We ran rev-vdW-DF2 on the F-transfer step from adsorbed Al(CH3)2F to the Mo(110) surface, Al(CH3)2F* → Al(CH3)2* + F* (remark: this method puts whole depositions too far uphill; a pose with a barely broken bond is lower) and found that its reaction energy at infinite separation of the adsorbed species is 0.40 eV.

We ran r2SCAN on substitutional Ti on the Si site at the Si-terminated CoSi2(111)/Ta-terminated WC-type TaN(0001) coincidence interface (substituting on the most open Si site, one solute atom per 0.86 nm², matched at 7:12 surface cells, rotated by 10.9°, TaN strained by -2.2% and -2.2%) (remark: not checked against measurements; an idealized interface, with no sites tried inside the TaN) and found that its energy change on moving the solute from a substitutional site in bulk CoSi2 to the segregation site is 1.31 eV.